Computed values

GdInO<sub>3</sub> (R-3c, #167) was studied in r²SCANh, where its net magnetic moment equals 1.40 μB per atom.
Within vdW-DF3-opt2, Ti4Pt4In2BiSb (I-4) is found to have a hole mass (harmonic mean over directions) of 0.764 m_e.
Within LDA (VWN), Y<sub>3</sub>Co<sub>2</sub>Ga (P4/mmm, #123) (-1.5% biaxial strain in the (001) plane) (remark: doubtful) is found to have a net magnetic moment of 0.13 μB per atom.
MnRu (Pmma) was studied in HSE06, where its density of states within about 0.4 eV of the Fermi level equals 0.768 states/eV per atom and its highest zone-centre vibration of the computed cell equals 289.3 cm⁻¹.
MoW<sub>3</sub>Ir<sub>2</sub>Ni<sub>2</sub> (Fmm2, #42) was studied in MACE-MPA-0 (machine-learned potential), where its formation energy equals -0.13 eV per atom.
MoWN4 (Pmm2) was studied in PBEsol+DMFT, where its largest lasting moment of a d shell in the paramagnet equals 0.000 μB and its largest instantaneous moment of a d shell equals 1.657 μB.
Within MACE-MPA-0 (machine-learned potential), Mg<sub>2</sub>SnPb<sub>3</sub>As<sub>4</sub> (Pm, #6) is found to have a shear modulus (Hill average) of 14.87 GPa, a Young's modulus (Hill average) of 38.59 GPa, a highest zone-centre vibration of the computed cell of 179.4 cm⁻¹, an energy of mixing from MgSn2As2 and MgPb2As2 in the R-3m structure of 2.961 meV/atom, a Poisson's ratio (Hill average) of 0.297 and a longitudinal speed of sound in a polycrystal of 2.754 km/s.
Ti2MnRu (Fm-3m) was studied in rMS-RPBEl, where its density of states within about 0.2 eV of the Fermi level equals 0.627 states/eV per atom, its mean Fermi velocity equals 4.526 10⁵ m/s, its spin polarisation near the Fermi level equals -51.08 % and its largest spin moment on one atom equals 0.769 μB.
Within r2SCAN, AuSb (Fm-3m) (remark: doubtful: two programs disagree under PBEsol) is found to have a resistivity at 300 K of 11.5 μΩ cm.
Within PBEsol, B<sub>4</sub>PAsSb<sub>2</sub> (Amm2, #38) is found to have a formation energy of 0.16 eV per atom.
Within HSE06, In<sub>4</sub>GaP<sub>4</sub>As (I-4m2, #119) (at 1 GPa) (remark: without LO-TO splitting) is found to have a highest zone-center phonon frequency of 352 cm⁻¹.
Within r2SCAN, Pb<sub>4</sub>HgTeSe<sub>4</sub> (I4/m, #87) is found to have a density of states within about 0.2 eV of the Fermi level of 0.125 states/eV per atom.
Within HSE06, Al4NP2Sb (P-4m2) is found to have a lowest optical phonon at the zone centre (negative if imaginary) of 69.92 cm⁻¹.
TeAsF (P3m1) was studied in LDA, where its elastic constant C33 equals 38.71 GPa, its elastic constant C44 equals 18.87 GPa and its Poisson's ratio (Hill average) equals 0.312.
Within EAM (force field), CoPt<sub>2</sub>Pd (P4/mmm, #123) is found to have a volume of 13.8 Å³ per atom.
Sr<sub>2</sub>Cu<sub>3</sub>Ge (R-3m, #166) (on the lattice of Sr2Pd3Ge) was studied in HSE06, where its density of states within about 0.2 eV of the Fermi level equals 0.376 states/eV per atom.